Calculated properties

Within r2SCAN+rVV10, Ba5Bi2Te2 [No. 63] is found to have a calculated E_g of 0.60 eV. Within DD-RSH-CAM with spin-orbit coupling, AlCNW [No. 186] is found to have a calculated E_g of 0.75 eV. Within HSE06+D3, SrCaSeS [R3m] is found to have a calculated E_g of 2.99 eV. Within DD-RSH-CAM with spin-orbit coupling, As4Sr3 [No. 43] is found to have a calculated E_g of 1.18 eV.